r2SCAN run on Cs2PbO3 (Cmcm) finished: nearest neighbours (Pb–O) = 2.04 Å, nearest neighbours (Cs–O) = 2.98 Å
r2SCAN+U run on SrCa3Mn3TiO12 (#38) finished: largest spin moment within a sphere = 2.49 μB